First-principles data

KTl2CuCl5 (I4cm) was studied in r²SCAN+U+rVV10, where its principal component of the electric field gradient at the copper site equals -19.9 ×10²¹ V/m², its asymmetry parameter of the electric field gradient at Cu equals 0.18, its unsigned quadrupole coupling constant (QCC) of Cu equals 106 MHz and its highest ν_NQR(Cu) equals 53.2 MHz.
Within DFT-r2SCAN, Zr5ZnIn3 (P63/mcm) is found to have a principal component of the electric field gradient at the zinc site of -0.53 ×10²¹ V/m², an asymmetry parameter of the electric field gradient at Zn of 0.00, an unsigned quadrupole coupling constant (QCC) of Zn of 1.56 MHz, a highest ν_NQR(Zn) of 0.469 MHz, a principal component of the electric field gradient at the indium site of -7.85 ×10²¹ V/m² and an asymmetry parameter of the electric field gradient at In of 0.35.